Crystal & Symmetry & System & Functional & Remark & Result \\
\hline
solution-phase reaction Ta(O)(OH)2(NHTa(O)(OH)2) + H3PO4 = Ta(O)(OH)2(OP(O)(OH)2) + Ta(O)(OH)2(NH2) (as written, in water) & - & undissociated solutes at 1 mol L⁻¹ in pure water, no explicit solvent molecules & ωB97M-V/SMD//B3LYP-D4 & checked against only a few measurements & Δ_rG(25 °C) -52.5 kJ mol⁻¹; electronic energy difference ΔE_el (products minus reactants) -52.9 kJ mol⁻¹ \\
wurtzite gallium(III) nitride & - & substitutional Cd impurity at the Ga site neighboring a substitutional Ge impurity at the Ga site, charge +1, spin 1/2, about C1 symmetry, nucleus: Ga with 4 N at 1.93 to 1.97 Å, 5.16 Å from the atom with the most spin & DD-PBE0 on HSE06 geometries & the isotropic part lacks core polarization & isotropic hyperfine parameter a(⁶⁹Ga) -20.2 MHz; ⁶⁹Ga anisotropic hyperfine parameter b (A∥ = a + 2b) 2.80 MHz \\
amorphous In-Zn oxide (In:Zn = 5:1) & - & O atom (bonded to 4 In; 3.09 Å from the defect) at an O vacancy holding two H (charge +2; as one H on metal and a hydroxyl; the missing O was bonded to 3 In; nearest metals In at 2.0 Å, In at 2.3 Å, In at 2.7 Å, Zn at 2.8 Å and In at 3.5 Å) & r2SCAN & not checked against measurements; a learned potential made the glass; without the cell's charged background, about 0.2 eV higher per unit of positive charge; with the core hole its sign may differ & initial-state ΔBE(O 1s) vs. the O mean in the defect-free film 0.79 eV; O 1s binding energy shift without final-state effects, relative to the same atom in the absence of the defect 0.32 eV \\
c-Si (Fd-3m) containing 1.5×10²¹ Zn atoms per cm³ on lattice sites (3.12 at.%) & - & periodically repeated neutral dopants, lattice constants fixed at the undoped r2SCAN values, no SOC & TASK on r2SCAN geometries & not checked against measurements & change in energy with doping of the lowest level arising from valence band edge splitting -0.799 eV; SW of the lowest VBM sublevel 19 %; valence band edge shift due to doping (second split component from the bottom) 0.489 eV; weight of the second-lowest split VBM level in the spectral function 78 % \\
TaN (tantalum mononitride) & P-6m2, no. 187 & diffusion of interstitial S, direction of highest diffusivity, parallel to the (001) plane, at equilibrium S replaces one N and pushes it off its site & r2SCAN+rVV10 + harmonic transition-state theory on rescaled r2SCAN geometries and vibrations & not checked against measurements; the small cell strains the interstitial, raising its energy; the small cell strains the saddle, raising its energy; a lower path may have been missed; most of the impurity would be trapped at vacancies, so a measured diffusivity would be lower & log10 diffusivity (m²/s, T = 100 °C) -73.4; log10 diffusivity (m²/s, T = 400 °C) -43.7; log10 diffusivity (m²/s, T = 800 °C) -30.0; activation energy for diffusion from the Arrhenius slope at 400 °C 4.93 eV; log₁₀[D₀/(m² s⁻¹)] at 400 °C -6.8 \\
clean GaAs(110) slab & - & N atom (bonded to 3 H, and to Ga of the surface) of intact adsorbed NH3, surface concentration Γ = 0.74 nm⁻² & PBEsol ΔSCF on r2SCAN+rVV10 geometries & its lab check passed, but had no case like this & N 1s core ionization energy (relative to the vacuum level of the surface with no adsorbate, calibrated using one experimental peak) 405.26 eV \\
a-Ga-Zn-O (cation ratio Ga:Zn = 5:1) & - & O atom (bonded to 3 Ga; 2.34 Å from the defect) at an O vacancy holding one H (charge -1; as H on metal; the missing O was bonded to 2 Ga and 2 Zn; nearest metals Zn at 1.6 Å, Ga at 1.8 Å, Ga at 2.1 Å, Zn at 2.2 Å and Ga at 3.2 Å) & HSE06 on r2SCAN geometries & such values missed their lab check; a learned potential made the glass; metals trap two of the electrons & electric quadrupole coupling constant C_Q of the O-17 nucleus -5.90 MHz \\
an SnS-type monolayer of Si2SeTe (Si and Se above, Si and Te below) & - & relaxed from a polar start & r2SCAN+rVV10 & not checked against measurements; another form is lower than the polar one & armchair lattice parameter a_ac 4.465 Å; lattice parameter in the zigzag direction 3.864 Å; thickness from atomic positions (z_max − z_min) 2.60 Å; in-plane polar displacement of the cations along the armchair (AC) direction 0.496 Å; electrostatic potential step ΔV (upper minus lower vacuum) -0.163 V \\